formula; symmetry; theory; bulk modulus K [GPa]; measured
BaPbHf2O6; Pmm2; PBEsol; 161; -
YInB₂N₄; P2/m, #10; PET-MAD-S 1.6 (machine-learned potential); 124; -
S; P3₁21, #152; r2SCAN; 12; S (orthorhombic, Fddd): bulk modulus 7.7 GPa
Al₂AsSb; P4̄m2, #115; PBE; 57; -
WZ InP; -; SCAN; 70; InP (zincblende, F-43m): bulk modulus 71.1 GPa (300 K, derived from measured elastic constants, ultrasonic wave velocity)
TiTaW; Imma; SevenNet-l3i5 (machine-learned potential); 185; -
AuS; P6₃mc, #186; PBEsol; 85; -
Cs₂PdBr₃Cl; Amm2, #38; SevenNet-l3i5 (machine-learned potential); 9; -